Simulation summary

Within RPBE, the (111) surface of Li2PdSn in F-43m is found to have an Ead of H using RPBE of -0.23 eV.